Formula & Functional & dTS(ad–S), shortest, lowest-barrier hop [angstrom] & Vertical distance above the clean surface's outermost atom at the saddle of the minimum-barrier hop [angstrom] & net atomic charge from Bader analysis at the saddle of the easiest hop [e] & abs(ms) of the adatom from Hirshfeld partitioning, saddle point of the lowest-barrier hop [Bohr magnetons] \\
\hline
Ru_1 on monolayer MoS2 & r2SCAN+rVV10 & 2.20 & 1.26 & 0.48 & 1.64 \\